Computed values

With r2SCAN, we obtain for orthorhombic C3 Sr2 (Fdd2, no. 43) a field gradient Vzz (Sr) of -6.25 ×10²¹ V/m², a field gradient's asymmetry (Sr) of 0.71, a quadrupole coupling size (Sr) of 46.1 MHz and a highest NQR line (Sr) of 7.36 MHz.

With r2SCAN, we obtain for cubic Ag1 Rh2 Sn1 (Fm-3m, no. 225) a reflectance (450 nm) of 46 %, a reflectance (550 nm) of 54 %, a reflectance (633 nm) of 59 % and a reflectance (650 nm) of 59 %.

With r2SCAN, we obtain for orthorhombic B2 Hf2 Ti1 (Immm, no. 71) an interband ε2 (3 eV) of 13 and an interband ε2 (5 eV) of 7.9.

With r2SCAN+rVV10, we obtain for tetragonal C1 Ca2 Mn2 Si2 (I4/mmm, no. 139) a unscreened plasma energy of free electrons of 1.82 eV, a least unscreened plasma energy over polarisations of 1.55 eV, a lowest plasmon of 14.72 eV, a sunlight absorbed by an opaque piece of 49 %, a daylight through a 10 nm film of 31 % and a width of hyperbolic range of 0.00 eV.

With HSE06, we obtain for orthorhombic K1 Mn1 O4 Rb1 (Pnma, no. 62) a theoretical band gap of 1.86 eV.

With r2SCAN+U, we obtain for triclinic Cr3 O24 P6 Sb1 (P1, no. 1) a volume of 12.4 Å³/atom.

Calculations on cubic Bi1 O3 Rb3 (P2_13, no. 198) with r2SCAN yield a quadrupole coupling size (O) of 5.30 MHz and a highest NQR line (O) of 1.58 MHz.

With r2SCAN, we obtain for orthorhombic Ca5 La1 Pt6 (Cmmm, no. 65) a colour CIELAB (L*) of 84, a colour CIELAB (a*) of -2, a colour CIELAB (b*) of 13 and a colour CIELAB (C*) of 13.

Calculations on AuTaTe5 (Cmcm) with r2SCAN+rVV10 yield a mean Bader basin volume (Au) of 22.3 Å³, a mean Bader basin volume (Ta) of 14.9 Å³ and a mean Bader basin volume (Te) of 33.9 Å³.

With r2SCAN+rVV10, we obtain for Ba2AgTe (Cmcm) a unscreened plasma energy of free electrons of 2.37 eV, a least unscreened plasma energy over polarisations of 0.82 eV, a lowest plasmon of 10.06 eV, a sunlight absorbed by an opaque piece of 68 %, a daylight through a 10 nm film of 67 % and a width of hyperbolic range of 0.25 eV.

Calculations on monoclinic Ge2 Sb1 Se3 (P2_1/m, no. 11) with r2SCAN+rVV10 yield a colour CIELAB (L*) of 70, a colour CIELAB (a*) of 0.00, a colour CIELAB (b*) of -1 and a colour CIELAB (C*) of 1.

Calculations on monoclinic Mg2 Pd8 Ti1 (C2/m, no. 12) with r2SCAN yield an absorption of a small sphere in water (400 to 700 nm) of 12 μm²/μm³ and an absorption of a small sphere in water (700 to 1350 nm) of 3.5 μm²/μm³.